Relaxed structures from a DFT study of the reaction SiHCl2* → SiHCl* + Cl* (decomposition of an adsorbed fragment; the group's Cl moves to a surface Si atom that is three or more bonds from its site, and its Si atom bonds to a surface Si atom that is two bonds from its site) at the two atoms of one dimer (Si-SiHCl2 and Si-H) on otherwise clean Si0.5Ge0.5(001)-2×1, strained to the lattice of Si (−2.0%)

They can include metastable forms and reference structures, such as a clean host or a free molecule. Learned potentials proposed many of the starting structures, and made any amorphous part.

A slab (Cl2Ge55H34Si58), relaxed in r2SCAN+rVV10 with the first 64 atoms held:
149
Lattice="15.3748 0 0 0 15.3748 0 0 0 25" pbc="T T F"
H 1.922 0.803 6.033
H 5.766 0.766 6
H 9.609 0.803 6.033
H 13.453 0.766 6
H 1.922 3.04 6.033
H 9.609 3.04 6.033
H 5.766 3.078 6
H 13.453 3.078 6
H 1.922 4.647 6.033
H 5.766 4.647 6.033
H 9.609 4.61 6
H 13.453 4.61 6
H 1.922 6.884 6.033
H 5.766 6.884 6.033
H 9.609 6.922 6
H 13.453 6.922 6
H 1.922 8.453 6
H 5.766 8.453 6
H 9.609 8.453 6
H 13.453 8.491 6.033
H 13.453 10.728 6.033
H 1.922 10.765 6
H 5.766 10.765 6
H 9.609 10.765 6
H 1.922 12.335 6.033
H 5.766 12.335 6.033
H 9.609 12.297 6
H 13.453 12.335 6.033
H 1.922 14.571 6.033
H 5.766 14.571 6.033
H 9.609 14.609 6
H 13.453 14.571 6.033
Si 1.922 1.922 7.018
Ge 5.766 1.922 7.018
Si 9.609 1.922 7.018
Ge 13.453 1.922 7.018
Si 1.922 5.766 7.018
Si 5.766 5.766 7.018
Ge 9.609 5.766 7.018
Ge 13.453 5.766 7.018
Ge 1.922 9.609 7.018
Ge 5.766 9.609 7.018
Ge 9.609 9.609 7.018
Si 13.453 9.609 7.018
Si 1.922 13.453 7.018
Si 5.766 13.453 7.018
Ge 9.609 13.453 7.018
Si 13.453 13.453 7.018
Si 0 1.922 8.424
Ge 3.844 1.922 8.424
Si 7.687 1.922 8.424
Ge 11.531 1.922 8.424
Ge 0 5.766 8.424
Si 3.844 5.766 8.424
Ge 7.687 5.766 8.424
Ge 11.531 5.766 8.424
Ge 0 9.609 8.424
Si 3.844 9.609 8.424
Si 7.687 9.609 8.424
Si 11.531 9.609 8.424
Ge 0 13.453 8.424
Ge 3.844 13.453 8.424
Si 7.687 13.453 8.424
Si 11.531 13.453 8.424
Si 7.667 0 9.793
Si 15.318 0.029 9.815
Ge 7.675 3.816 9.836
Si 11.6 3.846 9.833
Ge 15.327 3.815 9.844
Si 3.893 3.868 9.789
Ge 3.824 7.687 9.817
Ge 7.661 7.714 9.843
Ge 11.547 7.716 9.84
Si 15.344 7.686 9.824
Ge 3.878 11.505 9.834
Si 7.701 11.528 9.771
Si 11.564 11.534 9.776
Si 15.367 11.533 9.815
Ge 11.542 15.342 9.866
Ge 3.833 15.373 9.875
Si 1.848 0.025 11.149
Ge 1.975 3.81 11.141
Si 1.867 7.713 11.143
Si 1.907 11.51 11.118
Si 9.628 11.528 11.079
Ge 9.663 3.805 11.175
Si 9.602 7.719 11.162
Si 9.552 15.342 11.165
Si 13.466 0.008 11.302
Ge 5.749 3.841 11.318
Si 13.442 3.834 11.314
Ge 5.733 7.7 11.332
Ge 13.478 7.714 11.324
Ge 5.837 11.531 11.29
Ge 13.472 11.547 11.274
Ge 5.789 15.365 11.322
Si 9.662 9.642 12.441
Si 1.923 1.893 12.523
Si 9.599 1.863 12.529
Ge 1.915 5.781 12.533
Ge 9.659 5.795 12.531
Si 1.909 9.627 12.466
Ge 1.907 13.443 12.497
Si 9.587 13.402 12.473
Si 13.442 1.924 12.689
Si 13.487 9.643 12.744
Si 13.497 13.484 12.707
Ge 5.718 1.918 12.818
Ge 13.48 5.747 12.792
Ge 5.739 5.771 12.811
Ge 5.744 9.626 12.805
Ge 5.794 13.433 12.821
Ge 0.044 1.875 14.039
Si 0.104 9.553 13.997
Si 7.853 9.632 13.953
Si 3.674 9.706 14.036
Ge 11.46 9.7 14.02
Ge 11.472 13.318 13.987
Ge 7.787 1.768 14.125
Si 3.685 1.998 14.085
Ge 11.475 2.059 14.068
Ge 7.784 5.834 14.138
Si 0.094 5.921 14.123
Si 3.743 13.274 14.084
Si 7.839 13.531 14.092
Si 0.047 13.575 14.074
Ge 3.748 5.64 14.216
Ge 11.455 5.722 14.162
Si 0.956 3.902 14.849
Si 2.794 7.703 14.817
Si 0.953 11.57 14.782
Si 8.768 11.558 14.872
Ge 2.853 15.31 14.885
Ge 10.554 15.359 14.874
Ge 8.781 3.803 15
Si 8.524 7.808 15.261
Si 10.914 7.756 15.281
Si 0.568 7.776 15.525
Si 8.269 15.295 15.622
Ge 0.473 0.005 15.69
Si 11.079 3.849 15.654
Ge 3.226 11.483 15.67
Ge 11.064 11.529 15.694
Ge 3.214 3.748 15.756
H 11.399 7.833 16.691
Cl 5.485 7.836 17.174
Si 7.511 8.204 17.318
Cl 7.765 10.207 17.78
H 7.994 7.447 18.491

A slab (Cl2Ge55H34Si58), relaxed in r2SCAN+rVV10 with the first 64 atoms held:
149
Lattice="15.3748 0 0 0 15.3748 0 0 0 25" pbc="T T F"
H 1.922 0.803 6.033
H 5.766 0.766 6
H 9.609 0.803 6.033
H 13.453 0.766 6
H 1.922 3.04 6.033
H 9.609 3.04 6.033
H 5.766 3.078 6
H 13.453 3.078 6
H 1.922 4.647 6.033
H 5.766 4.647 6.033
H 9.609 4.61 6
H 13.453 4.61 6
H 1.922 6.884 6.033
H 5.766 6.884 6.033
H 9.609 6.922 6
H 13.453 6.922 6
H 1.922 8.453 6
H 5.766 8.453 6
H 9.609 8.453 6
H 13.453 8.491 6.033
H 13.453 10.728 6.033
H 1.922 10.765 6
H 5.766 10.765 6
H 9.609 10.765 6
H 1.922 12.335 6.033
H 5.766 12.335 6.033
H 9.609 12.297 6
H 13.453 12.335 6.033
H 1.922 14.571 6.033
H 5.766 14.571 6.033
H 9.609 14.609 6
H 13.453 14.571 6.033
Si 1.922 1.922 7.018
Ge 5.766 1.922 7.018
Si 9.609 1.922 7.018
Ge 13.453 1.922 7.018
Si 1.922 5.766 7.018
Si 5.766 5.766 7.018
Ge 9.609 5.766 7.018
Ge 13.453 5.766 7.018
Ge 1.922 9.609 7.018
Ge 5.766 9.609 7.018
Ge 9.609 9.609 7.018
Si 13.453 9.609 7.018
Si 1.922 13.453 7.018
Si 5.766 13.453 7.018
Ge 9.609 13.453 7.018
Si 13.453 13.453 7.018
Si 0 1.922 8.424
Ge 3.844 1.922 8.424
Si 7.687 1.922 8.424
Ge 11.531 1.922 8.424
Ge 0 5.766 8.424
Si 3.844 5.766 8.424
Ge 7.687 5.766 8.424
Ge 11.531 5.766 8.424
Ge 0 9.609 8.424
Si 3.844 9.609 8.424
Si 7.687 9.609 8.424
Si 11.531 9.609 8.424
Ge 0 13.453 8.424
Ge 3.844 13.453 8.424
Si 7.687 13.453 8.424
Si 11.531 13.453 8.424
Si 7.666 0.001 9.792
Si 15.318 0.029 9.815
Ge 7.675 3.816 9.835
Si 11.606 3.844 9.83
Ge 15.33 3.815 9.843
Si 3.892 3.867 9.787
Ge 3.823 7.688 9.818
Ge 7.66 7.715 9.844
Ge 11.546 7.72 9.842
Si 15.344 7.687 9.825
Ge 3.878 11.504 9.835
Si 7.7 11.527 9.772
Si 11.561 11.532 9.78
Si 15.367 11.533 9.815
Ge 11.544 15.343 9.865
Ge 3.833 15.373 9.874
Si 1.849 0.025 11.15
Ge 1.977 3.809 11.142
Si 1.867 7.711 11.145
Si 1.907 11.509 11.119
Si 9.624 11.524 11.087
Ge 9.668 3.802 11.165
Si 9.599 7.727 11.165
Si 9.553 15.352 11.16
Si 13.466 0.009 11.303
Ge 5.748 3.838 11.314
Si 13.446 3.832 11.312
Ge 5.732 7.7 11.334
Ge 13.477 7.714 11.325
Ge 5.837 11.527 11.292
Ge 13.47 11.545 11.276
Ge 5.788 15.368 11.321
Si 1.925 1.893 12.524
Si 9.598 1.87 12.531
Ge 1.92 5.779 12.535
Ge 9.677 5.791 12.511
Si 1.906 9.626 12.467
Si 9.646 9.643 12.465
Ge 1.909 13.443 12.496
Si 9.592 13.412 12.459
Si 13.443 1.924 12.69
Si 13.485 9.643 12.747
Si 13.5 13.483 12.708
Ge 5.72 1.919 12.819
Ge 13.487 5.744 12.789
Ge 5.74 5.766 12.805
Ge 5.744 9.624 12.814
Ge 5.791 13.434 12.815
Ge 0.046 1.875 14.04
Si 0.103 9.55 14.001
Si 7.833 9.629 14.004
Si 3.671 9.704 14.038
Ge 11.457 9.687 14.027
Ge 11.471 13.33 13.982
Ge 7.787 1.778 14.131
Si 3.686 2 14.086
Ge 11.476 2.069 14.068
Ge 7.802 5.829 14.096
Si 0.097 5.918 14.123
Si 3.744 13.275 14.085
Si 7.841 13.542 14.072
Si 0.049 13.575 14.074
Ge 3.754 5.637 14.219
Ge 11.462 5.712 14.154
Si 2.796 7.699 14.819
Si 0.953 11.569 14.78
Si 8.785 11.576 14.831
Si 0.959 3.901 14.852
Ge 2.856 15.311 14.889
Ge 10.552 15.37 14.871
Ge 8.783 3.815 15.01
Si 10.915 7.735 15.281
Si 8.527 7.779 15.264
Si 0.57 7.772 15.527
Si 8.268 15.296 15.614
Ge 0.475 0.005 15.691
Si 11.089 3.853 15.665
Ge 3.224 11.484 15.669
Ge 11.059 11.532 15.683
Ge 3.218 3.747 15.76
H 11.401 7.809 16.691
Cl 5.508 7.9 17.196
Si 7.557 7.704 17.371
Cl 7.974 5.868 18.204
H 7.994 8.734 18.338

A slab (Cl2Ge55H36Si58), relaxed in r2SCAN+rVV10 with the first 64 atoms held:
151
Lattice="15.3748 0 0 0 15.3748 0 0 0 25" pbc="T T F"
H 1.922 0.803 6.033
H 5.766 0.766 6
H 9.609 0.803 6.033
H 13.453 0.766 6
H 1.922 3.04 6.033
H 9.609 3.04 6.033
H 5.766 3.078 6
H 13.453 3.078 6
H 1.922 4.647 6.033
H 5.766 4.647 6.033
H 9.609 4.61 6
H 13.453 4.61 6
H 1.922 6.884 6.033
H 5.766 6.884 6.033
H 9.609 6.921 6
H 13.453 6.921 6
H 1.922 8.453 6
H 5.766 8.453 6
H 9.609 8.453 6
H 13.453 8.491 6.033
H 13.453 10.728 6.033
H 1.922 10.765 6
H 5.766 10.765 6
H 9.609 10.765 6
H 1.922 12.335 6.033
H 5.766 12.335 6.033
H 9.609 12.297 6
H 13.453 12.335 6.033
H 1.922 14.571 6.033
H 5.766 14.571 6.033
H 9.609 14.609 6
H 13.453 14.571 6.033
Si 1.922 1.922 7.018
Ge 5.766 1.922 7.018
Si 9.609 1.922 7.018
Ge 13.453 1.922 7.018
Si 1.922 5.766 7.018
Si 5.766 5.766 7.018
Ge 9.609 5.766 7.018
Ge 13.453 5.766 7.018
Ge 1.922 9.609 7.018
Ge 5.766 9.609 7.018
Ge 9.609 9.609 7.018
Si 13.453 9.609 7.018
Si 1.922 13.453 7.018
Si 5.766 13.453 7.018
Ge 9.609 13.453 7.018
Si 13.453 13.453 7.018
Si 0 1.922 8.424
Ge 3.844 1.922 8.424
Si 7.687 1.922 8.424
Ge 11.531 1.922 8.424
Ge 0 5.766 8.424
Si 3.844 5.766 8.424
Ge 7.687 5.766 8.424
Ge 11.531 5.766 8.424
Ge 0 9.609 8.424
Si 3.844 9.609 8.424
Si 7.687 9.609 8.424
Si 11.531 9.609 8.424
Ge 0 13.453 8.424
Ge 3.844 13.453 8.424
Si 7.687 13.453 8.424
Si 11.531 13.453 8.424
Si 7.673 0 9.794
Si 15.318 0.028 9.813
Ge 7.648 3.819 9.84
Si 11.556 3.847 9.845
Ge 15.31 3.813 9.847
Si 3.878 3.871 9.798
Si 0.003 7.687 9.807
Ge 3.859 7.682 9.809
Ge 7.682 7.709 9.848
Ge 11.576 7.707 9.821
Ge 3.86 11.506 9.827
Si 7.694 11.532 9.766
Si 11.565 11.546 9.764
Si 15.368 11.535 9.824
Ge 11.541 15.338 9.875
Ge 3.837 15.371 9.885
Si 1.9 7.713 11.12
Si 9.649 7.688 11.143
Si 1.905 11.494 11.14
Si 9.632 11.566 11.057
Si 1.843 0.025 11.155
Ge 1.951 3.813 11.153
Ge 9.614 3.821 11.211
Si 9.548 15.34 11.182
Si 13.473 0.004 11.308
Si 13.407 3.816 11.305
Ge 5.73 3.861 11.335
Ge 5.755 7.673 11.343
Ge 13.513 7.713 11.287
Ge 5.816 11.53 11.266
Ge 13.458 11.573 11.271
Ge 5.805 15.368 11.333
Si 9.711 9.644 12.337
Si 1.913 1.893 12.541
Si 9.583 1.86 12.544
Ge 1.944 5.799 12.506
Si 1.971 9.597 12.476
Ge 1.894 13.44 12.503
Si 9.571 13.408 12.505
Ge 9.556 5.814 12.601
Si 13.427 1.921 12.697
Ge 13.473 5.747 12.747
Si 13.52 9.642 12.69
Si 13.464 13.491 12.74
Ge 5.718 1.923 12.819
Ge 5.751 9.629 12.766
Ge 5.778 13.422 12.815
Ge 5.779 5.768 12.871
Si 7.915 9.625 13.756
Ge 11.492 9.616 13.925
Si 0.123 9.614 13.951
Ge 11.414 13.556 14.018
Ge 0.025 1.845 14.061
Ge 11.451 1.829 14.062
Si 3.687 2.021 14.095
Si 0.097 5.827 14.056
Si 3.711 9.688 14.055
Si 3.733 13.299 14.081
Si 7.8 13.328 14.127
Si 0.034 13.571 14.089
Ge 7.771 2.006 14.159
Ge 3.719 5.702 14.162
Ge 11.481 5.837 14.161
Ge 7.785 5.772 14.302
Si 1.007 11.597 14.792
Si 1.001 3.843 14.851
Si 10.522 3.833 14.897
Ge 2.858 15.335 14.897
Si 8.723 15.339 14.891
Si 3.139 7.743 15.248
Si 0.736 7.752 15.249
Si 10.798 7.814 15.299
Si 8.41 7.926 15.296
Si 8.459 11.343 15.264
Ge 10.88 11.533 15.257
Ge 3.251 3.802 15.731
Ge 3.271 11.498 15.657
Ge 0.474 15.362 15.704
Ge 11.009 15.358 15.706
Ge 8.288 3.828 15.828
H 6.112 9.696 16.532
H 0.167 7.793 16.626
H 11.389 7.904 16.665
Si 7.591 9.668 16.718
H 11.46 11.475 16.677
Cl 3.806 7.791 17.22
Cl 7.961 9.694 18.75

A slab (Cl2Ge55H34Si58), relaxed in r2SCAN+rVV10 with the first 64 atoms held:
149
Lattice="15.3748 0 0 0 15.3748 0 0 0 25" pbc="T T F"
H 1.922 0.803 6.033
H 5.766 0.766 6
H 9.609 0.803 6.033
H 13.453 0.766 6
H 1.922 3.04 6.033
H 9.609 3.04 6.033
H 5.766 3.078 6
H 13.453 3.078 6
H 1.922 4.647 6.033
H 5.766 4.647 6.033
H 9.609 4.61 6
H 13.453 4.61 6
H 1.922 6.884 6.033
H 5.766 6.884 6.033
H 9.609 6.921 6
H 13.453 6.921 6
H 1.922 8.453 6
H 5.766 8.453 6
H 9.609 8.453 6
H 13.453 8.491 6.033
H 13.453 10.728 6.033
H 1.922 10.765 6
H 5.766 10.765 6
H 9.609 10.765 6
H 1.922 12.335 6.033
H 5.766 12.335 6.033
H 9.609 12.297 6
H 13.453 12.335 6.033
H 1.922 14.571 6.033
H 5.766 14.571 6.033
H 9.609 14.609 6
H 13.453 14.571 6.033
Si 1.922 1.922 7.018
Ge 5.766 1.922 7.018
Si 9.609 1.922 7.018
Ge 13.453 1.922 7.018
Si 1.922 5.766 7.018
Si 5.766 5.766 7.018
Ge 9.609 5.766 7.018
Ge 13.453 5.766 7.018
Ge 1.922 9.609 7.018
Ge 5.766 9.609 7.018
Ge 9.609 9.609 7.018
Si 13.453 9.609 7.018
Si 1.922 13.453 7.018
Si 5.766 13.453 7.018
Ge 9.609 13.453 7.018
Si 13.453 13.453 7.018
Si 0 1.922 8.424
Ge 3.844 1.922 8.424
Si 7.687 1.922 8.424
Ge 11.531 1.922 8.424
Ge 0 5.766 8.424
Si 3.844 5.766 8.424
Ge 7.687 5.766 8.424
Ge 11.531 5.766 8.424
Ge 0 9.609 8.424
Si 3.844 9.609 8.424
Si 7.687 9.609 8.424
Si 11.531 9.609 8.424
Ge 0 13.453 8.424
Ge 3.844 13.453 8.424
Si 7.687 13.453 8.424
Si 11.531 13.453 8.424
Si 7.68 -0.001 9.796
Si 15.308 0.026 9.818
Ge 7.659 3.818 9.835
Si 11.549 3.846 9.834
Ge 15.301 3.818 9.848
Si 3.885 3.876 9.805
Ge 3.881 7.682 9.804
Ge 7.699 7.71 9.847
Ge 11.569 7.706 9.816
Si 15.37 7.688 9.808
Ge 3.862 11.501 9.834
Si 7.698 11.534 9.759
Si 11.55 11.549 9.761
Si 15.353 11.532 9.829
Ge 11.533 15.336 9.878
Ge 3.841 15.369 9.894
Si 1.912 7.72 11.095
Si 1.896 11.496 11.143
Si 9.622 11.574 11.063
Si 1.836 0.02 11.157
Ge 1.944 3.799 11.157
Ge 9.621 3.823 11.211
Si 9.659 7.704 11.158
Si 9.548 15.324 11.195
Ge 5.745 3.846 11.332
Si 13.394 3.804 11.293
Ge 5.774 7.677 11.342
Ge 13.503 7.728 11.284
Ge 5.828 11.54 11.261
Ge 13.439 11.585 11.268
Ge 5.814 15.359 11.338
Si 13.464 15.369 11.315
Si 9.741 9.661 12.348
Si 9.591 1.861 12.529
Ge 1.993 5.827 12.504
Si 2.007 9.576 12.482
Ge 1.895 13.435 12.52
Si 9.579 13.4 12.533
Si 1.915 1.883 12.558
Ge 9.567 5.817 12.597
Si 13.406 1.919 12.693
Ge 13.413 5.747 12.71
Si 13.424 9.655 12.686
Ge 5.753 1.913 12.825
Ge 5.813 9.64 12.752
Ge 5.823 13.417 12.831
Si 13.41 13.489 12.76
Ge 5.835 5.756 12.851
Si 7.957 9.633 13.769
Si 0.048 9.704 13.905
Si 0.035 5.755 14.02
Si 3.782 9.71 14.038
Ge 11.45 9.776 14.012
Ge 0.002 1.839 14.065
Ge 11.441 1.824 14.064
Si 3.711 2.001 14.089
Si 3.761 13.297 14.074
Ge 11.385 13.414 14.082
Si 0 13.577 14.089
Ge 7.812 1.96 14.156
Ge 3.788 5.675 14.156
Ge 11.469 5.865 14.181
Si 7.823 13.261 14.181
Ge 7.813 5.763 14.309
Si 0.917 7.75 14.733
Si 1.041 3.816 14.828
Si 1.039 11.633 14.773
Si 10.531 3.838 14.886
Ge 2.871 15.322 14.901
Si 8.753 15.279 14.904
Si 3.254 7.745 15.201
Si 8.417 7.919 15.298
Si 10.809 7.869 15.288
Si 8.583 11.307 15.303
Ge 3.276 3.792 15.724
Ge 3.293 11.495 15.652
Ge 11.053 11.542 15.718
Ge 11.032 15.323 15.684
Ge 0.483 15.358 15.702
Ge 8.3 3.801 15.821
H 6.065 9.665 16.357
H 11.383 7.906 16.665
Si 7.527 9.67 16.67
Cl 3.602 7.813 17.241
Cl 7.682 9.647 18.733

A slab (Cl2Ge55H34Si58), relaxed in r2SCAN+rVV10 with the first 64 atoms held:
149
Lattice="15.3748 0 0 0 15.3748 0 0 0 25" pbc="T T F"
H 1.922 0.803 6.033
H 5.766 0.766 6
H 9.609 0.803 6.033
H 13.453 0.766 6
H 1.922 3.04 6.033
H 9.609 3.04 6.033
H 5.766 3.078 6
H 13.453 3.078 6
H 1.922 4.647 6.033
H 5.766 4.647 6.033
H 9.609 4.61 6
H 13.453 4.61 6
H 1.922 6.884 6.033
H 5.766 6.884 6.033
H 9.609 6.922 6
H 13.453 6.922 6
H 1.922 8.453 6
H 5.766 8.453 6
H 9.609 8.453 6
H 13.453 8.491 6.033
H 13.453 10.728 6.033
H 1.922 10.765 6
H 5.766 10.765 6
H 9.609 10.765 6
H 1.922 12.335 6.033
H 5.766 12.335 6.033
H 9.609 12.297 6
H 13.453 12.335 6.033
H 1.922 14.571 6.033
H 5.766 14.571 6.033
H 9.609 14.609 6
H 13.453 14.571 6.033
Si 1.922 1.922 7.018
Ge 5.766 1.922 7.018
Si 9.609 1.922 7.018
Ge 13.453 1.922 7.018
Si 1.922 5.766 7.018
Si 5.766 5.766 7.018
Ge 9.609 5.766 7.018
Ge 13.453 5.766 7.018
Ge 1.922 9.609 7.018
Ge 5.766 9.609 7.018
Ge 9.609 9.609 7.018
Si 13.453 9.609 7.018
Si 1.922 13.453 7.018
Si 5.766 13.453 7.018
Ge 9.609 13.453 7.018
Si 13.453 13.453 7.018
Si 0 1.922 8.424
Ge 3.844 1.922 8.424
Si 7.687 1.922 8.424
Ge 11.531 1.922 8.424
Ge 0 5.766 8.424
Si 3.844 5.766 8.424
Ge 7.687 5.766 8.424
Ge 11.531 5.766 8.424
Ge 0 9.609 8.424
Si 3.844 9.609 8.424
Si 7.687 9.609 8.424
Si 11.531 9.609 8.424
Ge 0 13.453 8.424
Ge 3.844 13.453 8.424
Si 7.687 13.453 8.424
Si 11.531 13.453 8.424
Si 7.675 0.004 9.795
Si 15.319 0.029 9.813
Ge 7.657 3.815 9.824
Si 11.607 3.828 9.816
Ge 15.326 3.812 9.847
Si 3.873 3.861 9.773
Ge 3.839 7.697 9.814
Ge 7.673 7.717 9.844
Ge 11.576 7.731 9.82
Si 15.371 7.689 9.814
Ge 3.877 11.499 9.842
Si 7.693 11.526 9.79
Si 11.525 11.525 9.801
Si 15.35 11.533 9.826
Ge 3.842 0 9.885
Ge 11.542 15.352 9.873
Ge 1.973 3.812 11.147
Ge 9.66 3.755 11.121
Si 1.886 7.714 11.143
Si 9.641 7.755 11.13
Si 1.898 11.511 11.12
Si 9.595 11.506 11.149
Si 1.847 0.026 11.15
Si 9.551 0.005 11.182
Si 13.472 0.011 11.304
Ge 5.718 3.829 11.284
Si 13.435 3.809 11.31
Ge 5.739 7.728 11.334
Ge 13.506 7.716 11.296
Ge 5.831 11.508 11.319
Ge 13.438 11.549 11.29
Ge 5.81 15.366 11.337
Ge 9.764 5.78 12.361
Si 1.906 1.894 12.527
Ge 1.95 5.787 12.541
Si 1.902 9.626 12.467
Si 9.541 9.598 12.542
Ge 1.897 13.445 12.499
Si 9.573 13.441 12.473
Si 9.565 1.893 12.582
Si 13.407 1.914 12.712
Ge 13.547 5.746 12.739
Ge 5.734 5.764 12.738
Si 13.494 9.627 12.739
Si 13.478 13.489 12.722
Ge 5.704 1.931 12.821
Ge 5.786 13.431 12.828
Ge 5.785 9.613 12.881
Ge 7.889 5.789 13.793
Ge 0.024 1.864 14.046
Ge 11.509 5.779 14.037
Si 0.103 9.537 14.007
Ge 11.463 9.529 14.018
Si 3.671 9.704 14.031
Ge 11.445 13.614 14.013
Ge 11.414 1.852 14.073
Si 3.669 1.997 14.083
Si 0.122 5.911 14.117
Si 3.734 13.27 14.087
Si 7.839 13.328 14.082
Si 0.035 13.573 14.077
Ge 7.725 2 14.228
Ge 3.796 5.636 14.228
Si 7.829 9.636 14.196
Si 2.811 7.693 14.815
Si 0.935 11.565 14.783
Si 0.955 3.884 14.85
Ge 10.513 11.563 14.888
Ge 2.848 15.306 14.89
Si 8.731 15.327 14.912
Si 10.895 3.856 15.255
Si 8.419 7.572 15.292
Si 10.801 7.644 15.311
Ge 8.477 4.063 15.423
Si 0.584 7.758 15.528
Si 8.242 11.528 15.597
Ge 0.467 -0.001 15.696
Ge 11.015 0.005 15.725
Ge 3.205 11.479 15.667
Ge 3.216 3.743 15.755
H 6.144 5.829 16.639
H 11.381 7.683 16.682
Si 7.625 5.895 16.806
Cl 11.753 3.87 17.149
Cl 8.012 5.967 18.831

A slab (Cl2Ge55H34Si58), relaxed in r2SCAN+rVV10 with the first 64 atoms held:
149
Lattice="15.3748 0 0 0 15.3748 0 0 0 25" pbc="T T F"
H 1.922 0.803 6.033
H 5.766 0.766 6
H 9.609 0.803 6.033
H 13.453 0.766 6
H 1.922 3.04 6.033
H 9.609 3.04 6.033
H 5.766 3.078 6
H 13.453 3.078 6
H 1.922 4.647 6.033
H 5.766 4.647 6.033
H 9.609 4.61 6
H 13.453 4.61 6
H 1.922 6.884 6.033
H 5.766 6.884 6.033
H 9.609 6.922 6
H 13.453 6.922 6
H 1.922 8.453 6
H 5.766 8.453 6
H 9.609 8.453 6
H 13.453 8.491 6.033
H 13.453 10.728 6.033
H 1.922 10.765 6
H 5.766 10.765 6
H 9.609 10.765 6
H 1.922 12.335 6.033
H 5.766 12.335 6.033
H 9.609 12.297 6
H 13.453 12.335 6.033
H 1.922 14.571 6.033
H 5.766 14.571 6.033
H 9.609 14.609 6
H 13.453 14.571 6.033
Si 1.922 1.922 7.018
Ge 5.766 1.922 7.018
Si 9.609 1.922 7.018
Ge 13.453 1.922 7.018
Si 1.922 5.766 7.018
Si 5.766 5.766 7.018
Ge 9.609 5.766 7.018
Ge 13.453 5.766 7.018
Ge 1.922 9.609 7.018
Ge 5.766 9.609 7.018
Ge 9.609 9.609 7.018
Si 13.453 9.609 7.018
Si 1.922 13.453 7.018
Si 5.766 13.453 7.018
Ge 9.609 13.453 7.018
Si 13.453 13.453 7.018
Si 0 1.922 8.424
Ge 3.844 1.922 8.424
Si 7.687 1.922 8.424
Ge 11.531 1.922 8.424
Ge 0 5.766 8.424
Si 3.844 5.766 8.424
Ge 7.687 5.766 8.424
Ge 11.531 5.766 8.424
Ge 0 9.609 8.424
Si 3.844 9.609 8.424
Si 7.687 9.609 8.424
Si 11.531 9.609 8.424
Ge 0 13.453 8.424
Ge 3.844 13.453 8.424
Si 7.687 13.453 8.424
Si 11.531 13.453 8.424
Si 7.674 0.004 9.796
Si 15.319 0.029 9.812
Ge 7.654 3.815 9.823
Si 11.606 3.827 9.815
Ge 15.326 3.811 9.845
Si 3.873 3.861 9.775
Ge 3.84 7.697 9.816
Ge 7.671 7.717 9.844
Ge 11.576 7.732 9.818
Si 15.373 7.69 9.813
Ge 3.88 11.498 9.843
Si 7.693 11.525 9.79
Si 11.526 11.525 9.801
Si 15.353 11.533 9.825
Ge 3.843 0.001 9.887
Ge 11.539 15.352 9.874
Si 1.847 0.023 11.149
Ge 1.971 3.81 11.146
Ge 9.657 3.754 11.119
Si 1.886 7.711 11.143
Si 9.641 7.759 11.126
Si 1.901 11.508 11.122
Si 9.548 0.008 11.186
Si 9.595 11.507 11.15
Si 13.47 0.01 11.301
Ge 5.718 3.833 11.289
Si 13.436 3.807 11.306
Ge 5.74 7.726 11.339
Ge 13.507 7.718 11.291
Ge 5.833 11.506 11.323
Ge 13.44 11.55 11.287
Ge 5.811 15.369 11.342
Ge 9.751 5.782 12.35
Si 1.902 1.891 12.525
Ge 1.948 5.784 12.538
Si 1.906 9.622 12.468
Si 9.543 9.598 12.545
Ge 1.899 13.443 12.499
Si 9.574 13.442 12.474
Si 9.558 1.899 12.588
Si 13.404 1.911 12.707
Ge 13.547 5.746 12.729
Ge 5.731 5.765 12.749
Si 13.501 9.628 12.733
Si 13.481 13.488 12.72
Ge 5.704 1.935 12.829
Ge 5.787 13.431 12.831
Ge 5.789 9.611 12.889
Ge 7.89 5.798 13.8
Ge 0.017 1.858 14.041
Ge 11.507 5.777 14.015
Si 0.106 9.535 14.006
Ge 11.471 9.534 14.011
Si 3.673 9.698 14.037
Ge 11.449 13.615 14.011
Ge 11.413 1.854 14.071
Si 3.663 1.995 14.084
Si 0.116 5.911 14.11
Si 3.735 13.267 14.09
Si 7.841 13.331 14.083
Si 0.037 13.571 14.077
Ge 7.725 2.007 14.248
Ge 3.785 5.629 14.229
Si 7.837 9.642 14.207
Si 0.94 3.88 14.839
Si 2.808 7.688 14.82
Si 0.936 11.563 14.783
Ge 10.52 11.564 14.889
Ge 2.846 15.303 14.89
Si 8.736 15.328 14.915
Si 10.896 3.863 15.245
Si 8.434 7.571 15.298
Si 10.819 7.642 15.293
Ge 8.476 4.091 15.433
Si 0.578 7.755 15.528
Si 8.25 11.535 15.603
Ge 11.02 0.006 15.724
Ge 3.205 11.476 15.668
Ge 0.464 15.372 15.695
Ge 3.193 3.738 15.753
H 11.403 7.673 16.664
Si 7.858 5.935 16.963
Cl 11.763 3.893 17.14
Cl 5.814 5.947 17.296
H 8.488 5.96 18.312
